{"compound": "Zn2SeS", "space_group": "P-4m2", "method": "Stillinger-Weber (force field)", "E_mix (ref. ZnS and ZnSe, both F-43m) [meV/atom]": 10.14}
{"compound": "MgTe", "space_group": "F-43m", "method": "GGA-PBEsol", "mean κ_lat (T = 300 K) [W m⁻¹ K⁻¹]": 11.14, "average κL at room temperature (isotopically pure) [W m⁻¹ K⁻¹]": 11.49}